Crystal	Functional	Remark	Result
non-crystalline Si$_{0.52}$Al$_{0.35}$Y$_{0.13}$O$_{1.39}$N$_{0.25}$	r2SCAN+rVV10	a learned potential made the glass	constant-volume specific heat (harmonic approximation, 500 K) 0.869 J/g·K; constant-volume specific heat (harmonic approximation, 600 K) 0.920 J/g·K
non-crystalline ZrO$_{2}$-HfO$_{2}$ (molar ratio 56:44)	r2SCAN+rVV10	a learned potential made the glass; this method failed its lab check; its conductivities tend to be low	κ$_{AF}$(300 K) 0.934 W/m-K; coefficient of thermal diffusivity at room temperature 0.366 mm²/s